Crystal, Symmetry, System, Functional, Result
ZrHgSe2, R-3m, -, LAK, theoretical E_g (direct) 0.775 eV
BaCaAs2, P-6m2, uniaxial strain ε = -1% along [1-100], optB88-vdW, cell volume per atom 32 Å³/atom